Ag2AlAsS4 [P1], +1.6% biaxial strain in the (001) plane
functional: GGA-PBEsol
remark: without LO-TO splitting
highest Γ-point phonon frequency: 461 cm-1

In3AlSbAs3 [Cm]
functional: GGA-PBEsol
remark: without LO-TO splitting
highest Γ-point phonon frequency: 341 cm-1

NaLiSe [P4/nmm]
functional: GGA-PBEsol
remark: without LO-TO splitting
highest Γ-point phonon frequency: 405 cm-1

Ag2In2Se3Te [C2]
functional: PET-OMAD-S+D3(BJ) (machine-learned potential)
remark: without LO-TO splitting
highest Γ-point phonon frequency: 212 cm-1